Simulation summary

Compound	Symmetry	Theory	net magnetization [μB/atom]
orthorhombic RuTl₂KCl₆	Pmmn	r2SCAN+rVV10	0.00
ScMo$_3$Fe$_8$	P3m1, trigonal	r²SCAN	1.57
TiTa5Fe6	Immm	r²SCAN	0.41
Cs$_2$CoBr$_2$F$_2$	C2/m, monoclinic	r2SCAN+U+rVV10	0.43
SrLa2PuAs4	P2/m	r2SCAN+rVV10	0.00
CsK2MoS4	Fmm2	r2SCAN+rVV10	0.00
CaAcMo$_2$O$_8$	I$\bar{4}$, tetragonal	r2SCAN+U	0.08
sodium ferrate(VI) (Na$_2$FeO$_4$)	Cmcm, orthorhombic	r2SCAN+U	0.00
RbMgNpBr$_6$	P$\bar{3}$1c, trigonal	r2SCAN+U	0.44
MoCrNi$_2$	I4/mmm, tetragonal	r²SCAN	0.00
Ba$_3$CeMgS$_6$	R$\bar{3}$c, rhombohedral	r2SCAN+rVV10	0.00
La$_5$Ga$_2$Sn$_2$	Cmce, orthorhombic	r²SCAN	0.00
Rb$_2$GdYS$_4$	P$\bar{3}$m1, trigonal	r2SCAN+rVV10	0.00
Na3Ca2OsO6	C2/m	r²SCAN	0.00
NpMnCoP2	I-4m2	r²SCAN	0.00
iron(III) arsenate (FeAsO$_4$)	Imma, orthorhombic	r2SCAN+U	0.00